Computed values

| crystal | case | method | remark | result |
|---|---|---|---|---|
| aqueous cleavage of the Ga-O bond of Ga(OH)2(H2O)-OSn(OH)3 (a cluster model of an oxide of In, Ga, Zn or Sn, such as IGZO or ITO) by oxalic acid | 3 additional explicit H₂O, etchant at 1 mol L⁻¹, path starting with binding of the new group at the metal center | ωB97M-V/SMD//B3LYP-D4 | this method missed its lab check; includes the metal's uptake of water; the metal may hold too few waters; forms with a further bridge, which can be much lower, were left out | Gibbs energy of the reactant complex relative to the separated reactants (25 °C) -84.7 kJ/mol; Gibbs energy of the first transition state relative to the separated reactants (Ga-O forms, 25 °C) -70.3 kJ/mol; Gibbs energy of the first intermediate relative to the separated reactants (with the bond whole and a new group other than water on the metal, 25 °C) -96.0 kJ/mol; Gibbs energy of the third transition state relative to the separated reactants (Ga-O breaks, 25 °C) -85.4 kJ/mol |
| aqueous Si–N bond cleavage in Si(OH)3-NHSi(OH)3 (Si3N4 cluster model) by H2O with the assistance of NH3 | with 3 extra explicit water molecules and 1 M etchant, via an associative route | ωB97M-V/C-PCM//B3LYP-D4 | this method missed its lab check | Gibbs energy of the reactant complex relative to the separated reactants (25 °C) 12.8 kJ/mol; Gibbs energy of the first transition state relative to the separated reactants (Si-O forms and H transfer, 25 °C) 60.8 kJ/mol; Gibbs energy of the first intermediate relative to the separated reactants (adduct, 25 °C) 43.0 kJ/mol; Gibbs energy of the second transition state relative to the separated reactants (H transfer, 25 °C) 67.6 kJ/mol; Gibbs energy of the second intermediate relative to the separated reactants (adduct, 25 °C) 28.2 kJ/mol; Gibbs energy of the third transition state relative to the separated reactants (Si-N breaks, 25 °C) 29.0 kJ/mol |
| the aqueous cleavage of the Si-C bond of Si(CH3)(OH)2-CH3 (a cluster model of a low-k organosilicate) by water | 3 further explicit waters, in pure water, dissociative path | DLPNO-CCSD(T)/CBS//B3LYP-D4 plus ωB97M-V/SMD solvation | this method missed its lab check | Gibbs energy of the reactant complex relative to the separated reactants (25 °C) 14.0 kJ/mol; Gibbs energy of the first transition state relative to the separated reactants (Si-C breaks and 3 H transfers, 25 °C) 215.4 kJ/mol; Gibbs energy of the intermediate relative to the separated reactants (with the bond broken and nothing in its place, 25 °C) 117.8 kJ/mol; Gibbs energy of the product complex relative to the separated reactants (25 °C) -80.9 kJ/mol |
| Si-C hydrolysis step in acidic wet etching of low-k OSG (modeled by the Si(OH)3-CH3 cluster) with aqueous H3O⁺ | 1 further explicit water, etchant at 1 mol/L, dissociative path | ωB97M-V/SMD//B3LYP-D4 | this method missed its lab check; with so few waters the separated reactants lie too high, so the etchant seems too reactive | Gibbs energy of the reactant complex relative to the separated reactants (25 °C) 19.4 kJ/mol; Gibbs energy of the first transition state relative to the separated reactants (Si-C breaks and H transfer, 25 °C) 159.4 kJ/mol; Gibbs energy of the first intermediate relative to the separated reactants (with the bond broken and nothing in its place, 25 °C) 130.3 kJ/mol; Gibbs energy of the second intermediate relative to the separated reactants (with the bond broken and nothing in its place, 25 °C) 136.8 kJ/mol; Gibbs energy of the product complex relative to the separated reactants (25 °C) -43.7 kJ/mol |
| reaction of the SiO2 model cluster Si(OSiH3)3-OSiH3 with HF2⁻ and NH4⁺ in water that breaks the Si–O bond | 3 more waters included explicitly, 1 mol dm⁻³ etchant with its components already associated, proceeds associatively | ωB97M-V/C-PCM//B3LYP-D4 | this method missed its lab check | Gibbs energy of the reactant complex relative to the separated reactants (25 °C) 42.5 kJ/mol; Gibbs energy of the first transition state relative to the separated reactants (Si-F forms, 25 °C) 64.8 kJ/mol; Gibbs energy of the intermediate relative to the separated reactants (adduct, 25 °C) 46.0 kJ/mol; Gibbs energy of the second transition state relative to the separated reactants (Si-O breaks and 2 H transfers, 25 °C) 69.2 kJ/mol; Gibbs energy of the product complex relative to the separated reactants (25 °C) 21.9 kJ/mol |
| H3PO4-induced splitting of Si(OSiH3)2(OH)-OH (SiO2 model cluster) at its Si–O bond with H3O⁺ as co-reactant under aqueous conditions | 3 more waters included explicitly, 1 mol dm⁻³ etchant with its components already associated, proceeds associatively | LC-ωPBE-D3(BJ)/SMD//B3LYP-D4 | this method missed its lab check | Gibbs energy of the reactant complex relative to the separated reactants (25 °C) 28.6 kJ/mol; Gibbs energy of the first transition state relative to the separated reactants (Si-O forms, 25 °C) 69.2 kJ/mol; Gibbs energy of the first intermediate relative to the separated reactants (adduct, 25 °C) 45.3 kJ/mol; Gibbs energy of the second intermediate relative to the separated reactants (adduct, 25 °C) 55.5 kJ/mol; Gibbs energy of the second transition state relative to the separated reactants (Si-O breaks, 25 °C) 57.5 kJ/mol; Gibbs energy of the product complex relative to the separated reactants (25 °C) 12.5 kJ/mol |
| aqueous Hf–N bond cleavage by H2O2 (O–O bond intact) in the HfF3-NH2 cluster model of an oxidized hafnium nitride surface | 3 additional explicit H₂O, etchant at 1 mol L⁻¹, path starting with binding of the new group at the metal center | LC-ωPBE-D3(BJ)/SMD//B3LYP-D4 | this method missed its lab check; includes the metal's uptake of water; the metal may hold too few waters | Gibbs energy of the reactant complex relative to the separated reactants (25 °C) -149.2 kJ/mol; Gibbs energy of the first transition state relative to the separated reactants (Hf-O forms, 25 °C) -123.8 kJ/mol; Gibbs energy of the first intermediate relative to the separated reactants (with the bond whole and a new group other than water on the metal, 25 °C) -135.9 kJ/mol; Gibbs energy of the second transition state relative to the separated reactants (3 H transfers, 25 °C) -124.7 kJ/mol; Gibbs energy of the second intermediate relative to the separated reactants (with the bond whole and a new group other than water on the metal, 25 °C) -160.1 kJ/mol; Gibbs energy of the third transition state relative to the separated reactants (Hf-N breaks and H transfer, 25 °C) -110.2 kJ/mol |
| aqueous cleavage of the Sn-O bond of Sn(OH)3-OSn(OH)2CH3 (a cluster model of a tin-oxo resist) by H2O2 (keeping its O-O bond) | 3 additional explicit H₂O, etchant at 1 mol L⁻¹, path starting with binding of the new group at the metal center | ωB97M-V/C-PCM//B3LYP-D4 | this method missed its lab check; includes the metal's uptake of water; the metal may hold too few waters; forms with a further bridge, which can be much lower, were left out | Gibbs energy of the reactant complex relative to the separated reactants (25 °C) -56.7 kJ/mol; Gibbs energy of the first transition state relative to the separated reactants (Sn-O forms, 25 °C) -33.3 kJ/mol; Gibbs energy of the first intermediate relative to the separated reactants (with the bond whole and a new group other than water on the metal, 25 °C) -57.1 kJ/mol; Gibbs energy of the second intermediate relative to the separated reactants (with the bond whole and a new group other than water on the metal, 25 °C) -47.9 kJ/mol; Gibbs energy of the third transition state relative to the separated reactants (Sn-O breaks, 25 °C) -12.8 kJ/mol; Gibbs energy of the product complex relative to the separated reactants (25 °C) -30.2 kJ/mol |
| the aqueous cleavage of the Si-Si bond of SiF3-Si(SiH3)2GeH3 (a cluster model of SiGe) by HF | 3 further explicit waters, etchant at 1 mol/L, associative path | ωB97M-V/SMD//B3LYP-D4 | this method missed its lab check | Gibbs energy of the reactant complex relative to the separated reactants (25 °C) 28.3 kJ/mol; Gibbs energy of the first intermediate relative to the separated reactants (adduct, 25 °C) 5.8 kJ/mol; Gibbs energy of the second transition state relative to the separated reactants (Si-O forms, 25 °C) 43.8 kJ/mol; Gibbs energy of the second intermediate relative to the separated reactants (adduct, 25 °C) 29.8 kJ/mol; Gibbs energy of the third transition state relative to the separated reactants (Si-Si breaks and H transfer, 25 °C) 87.5 kJ/mol; Gibbs energy of the product complex relative to the separated reactants (25 °C) -89.9 kJ/mol |
| the aqueous cleavage of the Si-C bond of Si(OH)3-CH3 (a cluster model of a low-k organosilicate) by OH⁻ | 2 further explicit waters, etchant at 1 mol/L, associative path | ωB97M-V/C-PCM//B3LYP-D4 | this method missed its lab check | Gibbs energy of the reactant complex relative to the separated reactants (25 °C) -16.4 kJ/mol; Gibbs energy of the first transition state relative to the separated reactants (Si-O forms, 25 °C) 30.3 kJ/mol; Gibbs energy of the intermediate relative to the separated reactants (adduct, 25 °C) 19.6 kJ/mol; Gibbs energy of the second transition state relative to the separated reactants (Si-C breaks and H transfer, 25 °C) 100.1 kJ/mol; Gibbs energy of the product complex relative to the separated reactants (25 °C) -102.9 kJ/mol |
| aqueous-phase reaction of OH⁻ with GeH2(GeH3)-GeH3 (Ge cluster model) that breaks the Ge-Ge bond | direct path (no adduct), 1 extra explicit water, 1 M etchant | r²SCAN-D4/SMD//B3LYP-D4 | this method missed its lab check; with so few waters the separated reactants lie too high, so the etchant seems too reactive | Gibbs energy of the reactant complex relative to the separated reactants (25 °C) 26.2 kJ/mol; Gibbs energy of the intermediate relative to the separated reactants (with the bond broken and a new group on the center, 25 °C) 50.0 kJ/mol; Gibbs energy of the second transition state relative to the separated reactants (H transfer, 25 °C) 74.2 kJ/mol; Gibbs energy of the product complex relative to the separated reactants (25 °C) 35.1 kJ/mol |
| aqueous oxidation of the Si-B bond of Si(OH)3-BH3⁻ (a cluster model of boron-doped silicon) by HO2⁻ | concerted oxidation with 3 additional explicit waters, etchant concentration 1 mol L⁻¹ | r²SCAN-D4/SMD//B3LYP-D4 | this method missed its lab check; continuum solvation is poor at so high a charge | Gibbs energy of the reactant complex relative to the separated reactants (25 °C) 6.3 kJ/mol; Gibbs energy of the transition state relative to the separated reactants (Si-O forms, B-O forms, Si-B breaks, O-O breaks and H transfer, 25 °C) 37.5 kJ/mol; Gibbs energy of the product complex relative to the separated reactants (25 °C) -481.8 kJ/mol |
| H3PO4-induced splitting of Si(OSiH3)F2-OSiH3 (SiO2 model cluster) at its Si–O bond with H3O⁺ as co-reactant under aqueous conditions | 3 more waters included explicitly, 1 mol dm⁻³ etchant with its components already associated, proceeds associatively | r²SCAN-D4/SMD//B3LYP-D4 | this method missed its lab check | Gibbs energy of the reactant complex relative to the separated reactants (25 °C) 32.0 kJ/mol; Gibbs energy of the first transition state relative to the separated reactants (Si-O forms, 25 °C) 62.7 kJ/mol; Gibbs energy of the second intermediate relative to the separated reactants (adduct, 25 °C) 53.3 kJ/mol; Gibbs energy of the third intermediate relative to the separated reactants (adduct, 25 °C) 66.2 kJ/mol; Gibbs energy of the third transition state relative to the separated reactants (Si-O breaks, 25 °C) 70.6 kJ/mol |
| aqueous Hf-O scission with OH⁻ as the etching species (Hf(OH)3-OHf(OH)3 cluster for HfO2) | hydrolysis reaction, 6 additional explicit waters, etchant concentration 1 mol/L | ωB97M-V/SMD//B3LYP-D4 | this method missed its lab check; includes the metal's uptake of water; the metal may hold too few waters; forms with a further bridge, which can be much lower, were left out | Gibbs energy of the reactant complex relative to the separated reactants (25 °C) -164.0 kJ/mol; Gibbs energy of the transition state relative to the separated reactants (Hf-O breaks, 25 °C) -113.1 kJ/mol; Gibbs energy of the product complex relative to the separated reactants (25 °C) -141.4 kJ/mol |
| H3O⁺-mediated In–P bond hydrolysis in In(OH)2(H2O)–PH2 (InP cluster model) in aqueous solution | no additional explicit waters, 1 M etchant, hydrolysis path | r²SCAN-D4/SMD//B3LYP-D4 | this method missed its lab check; includes the metal's uptake of water; the metal may hold too few waters; with so few waters the separated reactants lie too high, so the etchant seems too reactive | Gibbs energy of the reactant complex relative to the separated reactants (25 °C) -95.9 kJ/mol; Gibbs energy of the first transition state relative to the separated reactants (2 H transfers, 25 °C) 1.8 kJ/mol; Gibbs energy of the intermediate relative to the separated reactants (with the bond whole and no new group other than water on the metal, 25 °C) -55.5 kJ/mol; Gibbs energy of the product complex relative to the separated reactants (25 °C) -22.9 kJ/mol |
| the aqueous oxidation of the Cd-Te bond of Cd(OH)(H2O)2-TeH (a cluster model of CdTe) by Br2 | 3 further explicit waters, etchant at 1 mol/L, multistep oxidation | ωB97M-V/C-PCM//B3LYP-D4 | this method missed its lab check; a structure keeps a stray imaginary mode; includes the metal's uptake of water; the metal may hold too few waters | Gibbs energy of the reactant complex relative to the separated reactants (25 °C) -3.6 kJ/mol; Gibbs energy of the first intermediate relative to the separated reactants (with the bond whole and no new group other than water on the metal, 25 °C) -78.5 kJ/mol; Gibbs energy of the second intermediate relative to the separated reactants (with the bond whole and no new group other than water on the metal after the oxidant has split, 25 °C) -130.2 kJ/mol; Gibbs energy of the third intermediate relative to the separated reactants (with the bond whole and no new group other than water on the metal after the oxidant has split, 25 °C) -158.9 kJ/mol; Gibbs energy of the product complex relative to the separated reactants (25 °C) -205.0 kJ/mol |
| cleavage of the In-O bond of an In(OH)2(H2O)-OZn(OH)(H2O)2 model cluster (oxide of In, Ga, Zn or Sn, e.g. IGZO, ITO) by HF in water | 3 additional explicit H₂O, etchant at 1 mol L⁻¹, path starting with binding of the new group at the metal center | LC-ωPBE-D3(BJ)/SMD//B3LYP-D4 | this method missed its lab check; includes the metal's uptake of water; the metal may hold too few waters; forms with a further bridge, which can be much lower, were left out | Gibbs energy of the reactant complex relative to the separated reactants (25 °C) -29.5 kJ/mol; Gibbs energy of the first transition state relative to the separated reactants (In-F forms, 25 °C) -9.5 kJ/mol; Gibbs energy of the intermediate relative to the separated reactants (with the bond whole and a new group other than water on the metal, 25 °C) -40.8 kJ/mol; Gibbs energy of the second transition state relative to the separated reactants (In-O breaks, 25 °C) -3.0 kJ/mol; Gibbs energy of the product complex relative to the separated reactants (25 °C) -25.7 kJ/mol |
| neutral Si–O bond hydrolysis in Si(OH)F2–OSiH3 (SiO2 cluster model) in water | neat H₂O, associative path, 4 added explicit H₂O | DLPNO-CCSD(T)/CBS//B3LYP-D4 plus ωB97M-V/SMD solvation | this method missed its lab check | Gibbs energy of the reactant complex relative to the separated reactants (25 °C) 23.3 kJ/mol; Gibbs energy of the first transition state relative to the separated reactants (Si-O forms, 25 °C) 39.8 kJ/mol; Gibbs energy of the first intermediate relative to the separated reactants (adduct, 25 °C) 28.8 kJ/mol; Gibbs energy of the second transition state relative to the separated reactants (H transfer, 25 °C) 43.5 kJ/mol; Gibbs energy of the second intermediate relative to the separated reactants (adduct, 25 °C) 33.9 kJ/mol; Gibbs energy of the third transition state relative to the separated reactants (H transfer, 25 °C) 57.0 kJ/mol |
| aqueous-phase reaction of F⁻ with SiH(SiH3)2-SiH3 (Si cluster model) that breaks the Si-Si bond | with 2 extra explicit water molecules and 1 M etchant, via an associative route | LC-ωPBE-D3(BJ)/SMD//B3LYP-D4 | this method missed its lab check | Gibbs energy of the reactant complex relative to the separated reactants (25 °C) 31.4 kJ/mol; Gibbs energy of the first transition state relative to the separated reactants (Si-F forms, 25 °C) 58.1 kJ/mol; Gibbs energy of the first intermediate relative to the separated reactants (adduct, 25 °C) 54.0 kJ/mol; Gibbs energy of the second transition state relative to the separated reactants (Si-Si breaks, 25 °C) 118.7 kJ/mol; Gibbs energy of the second intermediate relative to the separated reactants (with the bond broken and a new group on the center, 25 °C) 104.8 kJ/mol; Gibbs energy of the third transition state relative to the separated reactants (Si-O forms and H transfer, 25 °C) 114.7 kJ/mol |
| HBr-mediated Mo–O bond scission in the MoO3 model cluster MoO2(OH)-OMoO2OH in water | 3 extra explicit H2O, [preassociated etchant] = 1 M, via initial coordination of the entering group to the metal | PBE0-D3(BJ)/SMD//B3LYP-D4 | this method missed its lab check; includes the metal's uptake of water; the metal may hold too few waters; forms with a further bridge, which can be much lower, were left out | Gibbs energy of the reactant complex relative to the separated reactants (25 °C) 3.7 kJ/mol; Gibbs energy of the intermediate relative to the separated reactants (with the bond whole and a new group other than water on the metal, 25 °C) 1.4 kJ/mol; Gibbs energy of the product complex relative to the separated reactants (25 °C) 29.2 kJ/mol |
| cleavage of the Si-N bond of Si(OH)2-NH in ring Si(OH)2NH(SiH2NH), a cluster model of silicon nitride, by HF plus H3O⁺ in water | 3 more waters included explicitly, 1 mol dm⁻³ etchant with its components already associated, proceeds associatively | ωB97M-V/C-PCM//B3LYP-D4 | this method missed its lab check | Gibbs energy of the reactant complex relative to the separated reactants (25 °C) -19.8 kJ/mol |
| aqueous cleavage of the Ge-O bond of Ge(GeH3)2(OH)-OGeH3 (a cluster model of germanium's native oxide) by acid hydrolysis with H3O⁺ | with 3 extra explicit water molecules and 1 M etchant, via an associative route | LC-ωPBE-D3(BJ)/SMD//B3LYP-D4 | this method missed its lab check | Gibbs energy of the reactant complex relative to the separated reactants (25 °C) 16.5 kJ/mol; Gibbs energy of the first transition state relative to the separated reactants (Ge-O forms, 25 °C) 36.3 kJ/mol; Gibbs energy of the intermediate relative to the separated reactants (adduct, 25 °C) 34.7 kJ/mol; Gibbs energy of the second transition state relative to the separated reactants (Ge-O breaks and H transfer, 25 °C) 31.4 kJ/mol; Gibbs energy of the product complex relative to the separated reactants (25 °C) 22.1 kJ/mol |
| aqueous cleavage of the Si-P bond of Si(OH)3-PH2 (a cluster model of phosphorus-doped silicon) by HF | with 3 extra explicit water molecules and 1 M etchant, via an associative route | r²SCAN-D4/SMD//B3LYP-D4 | this method missed its lab check | Gibbs energy of the reactant complex relative to the separated reactants (25 °C) 13.8 kJ/mol; Gibbs energy of the first transition state relative to the separated reactants (Si-F forms and 2 H transfers, 25 °C) 54.9 kJ/mol; Gibbs energy of the intermediate relative to the separated reactants (adduct, 25 °C) 29.0 kJ/mol; Gibbs energy of the second transition state relative to the separated reactants (Si-P breaks and H transfer, 25 °C) 39.5 kJ/mol; Gibbs energy of the product complex relative to the separated reactants (25 °C) -86.6 kJ/mol |
| the aqueous cleavage of the Si-N bond of SiF3-NHSi(OH)3 (a cluster model of silicon nitride) by acid hydrolysis with H3O⁺ | 3 further explicit waters, etchant at 1 mol/L, associative path | PBE0-D3(BJ)/SMD//B3LYP-D4 | this method missed its lab check | Gibbs energy of the reactant complex relative to the separated reactants (25 °C) 27.5 kJ/mol; Gibbs energy of the first transition state relative to the separated reactants (Si-O forms, 25 °C) 53.5 kJ/mol; Gibbs energy of the first intermediate relative to the separated reactants (adduct, 25 °C) 42.0 kJ/mol; Gibbs energy of the second transition state relative to the separated reactants (H transfer, 25 °C) 52.1 kJ/mol; Gibbs energy of the second intermediate relative to the separated reactants (adduct, 25 °C) 52.9 kJ/mol; Gibbs energy of the third transition state relative to the separated reactants (H transfer, 25 °C) 49.7 kJ/mol |
| splitting of the silicon–chlorine bond of Si(SiH3)3–Cl (a cluster mimicking silicon etched with a halogen) by OH⁻ in water | adduct-free direct pathway, 1 M etchant, 2 added explicit waters | LC-ωPBE-D3(BJ)/SMD//B3LYP-D4 | this method missed its lab check | Gibbs energy of the reactant complex relative to the separated reactants (25 °C) 33.2 kJ/mol; Gibbs energy of the product complex relative to the separated reactants (25 °C) -77.3 kJ/mol |
| water-only wet etch step on an oxidized Hf nitride surface (cluster Hf(OH)3-NH2, Hf-N bond hydrolyzed) | +3 explicit H2O, pure H2O, hydrolysis | ωB97M-V/C-PCM//B3LYP-D4 | this method missed its lab check; includes the metal's uptake of water; the metal may hold too few waters | Gibbs energy of the reactant complex relative to the separated reactants (25 °C) -139.5 kJ/mol; Gibbs energy of the transition state relative to the separated reactants (Hf-N breaks, 25 °C) -89.5 kJ/mol; Gibbs energy of the product complex relative to the separated reactants (25 °C) -121.0 kJ/mol |
| breaking of the germanium–germanium bond in GeH(GeH3)2-GeH3 (a molecular model of germanium) by the HF2⁻ anion with the NH4⁺ cation in water | 3 additional explicit water molecules, 1 M preassociated etchant, direct pathway without adduct formation | ωB97M-V/SMD//B3LYP-D4 | this method missed its lab check | Gibbs energy of the reactant complex relative to the separated reactants (25 °C) 23.4 kJ/mol; Gibbs energy of the intermediate relative to the separated reactants (with the bond broken and a new group on the center, 25 °C) 152.0 kJ/mol; Gibbs energy of the product complex relative to the separated reactants (25 °C) 40.3 kJ/mol |
| Al(OH)2(H2O)-OSi(OH)3 (cluster model of aluminum silicate) undergoing acid hydrolysis of its Al-O bond by H3O⁺ in water | hydrolysis reaction, 3 additional explicit waters, etchant concentration 1 mol/L | LC-ωPBE-D3(BJ)/SMD//B3LYP-D4 | this method missed its lab check; includes the metal's uptake of water; the metal may hold too few waters; forms with a further bridge, which can be much lower, were left out | Gibbs energy of the reactant complex relative to the separated reactants (25 °C) -18.3 kJ/mol; Gibbs energy of the product complex relative to the separated reactants (25 °C) 6.5 kJ/mol |
| breaking of the Si–N bond in the SiCN model compound Si(CH3)(OH)2-NHSiH3 by HF combined with HCl under aqueous conditions | 3 more waters included explicitly, 1 mol dm⁻³ etchant with its components already associated, proceeds associatively | r²SCAN-D4/SMD//B3LYP-D4 | this method missed its lab check | Gibbs energy of the reactant complex relative to the separated reactants (25 °C) -0.1 kJ/mol; Gibbs energy of the first transition state relative to the separated reactants (Si-F forms and H transfer, 25 °C) 24.1 kJ/mol; Gibbs energy of the intermediate relative to the separated reactants (adduct, 25 °C) -10.4 kJ/mol; Gibbs energy of the product complex relative to the separated reactants (25 °C) -76.3 kJ/mol |
| the aqueous cleavage of the Ta-N bond of TaO(OH)2-NHTaO(OH)2 (a cluster model of the oxidised surface of a nitride of Ta) by HF | 3 further explicit waters, etchant at 1 mol/L, a path on which the metal first binds the new group | ωB97M-V/C-PCM//B3LYP-D4 | this method missed its lab check; includes the metal's uptake of water; the metal may hold too few waters; forms with a further bridge, which can be much lower, were left out | Gibbs energy of the reactant complex relative to the separated reactants (25 °C) -119.5 kJ/mol; Gibbs energy of the first transition state relative to the separated reactants (Ta-F forms and H transfer, 25 °C) -116.9 kJ/mol; Gibbs energy of the intermediate relative to the separated reactants (with the bond whole and a new group other than water on the metal, 25 °C) -206.4 kJ/mol; Gibbs energy of the second transition state relative to the separated reactants (Ta-N breaks and H transfer, 25 °C) -137.1 kJ/mol |
| B-O bond cleavage of BF2-OSi(OH)3 (borosilicate glass cluster) by two HF in aqueous solution | 3 more waters included explicitly, 1 mol dm⁻³ etchant with its components already associated, proceeds associatively | r²SCAN-D4/SMD//B3LYP-D4 | this method missed its lab check | Gibbs energy of the reactant complex relative to the separated reactants (25 °C) 9.1 kJ/mol; Gibbs energy of the first transition state relative to the separated reactants (B-F forms and 3 H transfers, 25 °C) 4.2 kJ/mol; Gibbs energy of the first intermediate relative to the separated reactants (adduct, 25 °C) -43.9 kJ/mol; Gibbs energy of the second intermediate relative to the separated reactants (adduct, 25 °C) -28.8 kJ/mol; Gibbs energy of the product complex relative to the separated reactants (25 °C) -62.3 kJ/mol |
| borosilicate glass Si-O scission by H2F3⁻ (aqueous, cluster model Si(OH)3-OB(OH)2) | with 3 extra explicit water molecules and 1 M etchant, via an associative route | PBE0-D3(BJ)/SMD//B3LYP-D4 | this method missed its lab check | Gibbs energy of the reactant complex relative to the separated reactants (25 °C) 0.5 kJ/mol; Gibbs energy of the first transition state relative to the separated reactants (Si-F forms, 25 °C) 39.6 kJ/mol; Gibbs energy of the intermediate relative to the separated reactants (adduct, 25 °C) 22.5 kJ/mol; Gibbs energy of the second transition state relative to the separated reactants (Si-O breaks and 2 H transfers, 25 °C) 34.0 kJ/mol; Gibbs energy of the product complex relative to the separated reactants (25 °C) -14.0 kJ/mol |